compound; system; functional; lowest of the three O normal-mode frequencies in a rigid host [1/cm]; middle of three vibrational eigenfrequencies with only the O atom free to move [1/cm]; O vibrational frequency (highest of three modes, frozen lattice) [1/cm]
subsurface interstitial O under the stepped Ru(10-15) surface; the most weakly bound atom of an adsorbed layer of 4.9 O atoms/nm² (5 per cell), with the others left on the surface, most stable site 2.15 to 4.3 Å deep; rev-vdW-DF2; 598; 613; 719
subsurface interstitial O under the Rh(100) surface; 1.7 O atoms/nm², most stable site 2.15 to 4.3 Å deep; rev-vdW-DF2; 563; 580; 591